Simulation summary

compound & space group & expt. & functional & remark & result \\
\hline
gallium sesquiselenide (Ga$_{2}$Se$_{3}$) & I4$_{1}$md & Ga2Se3 (phase not stated): formation enthalpy -406 kJ/mol (298 K, emf cell) & rMS-RPBEl & - & formation energy -0.55 eV per atom \\
HfNbC$_{2}$ & R3m & - & PET-OMat-S (machine-learned potential) & without LO-TO splitting & highest Γ-point phonon frequency 663 cm^-1 \\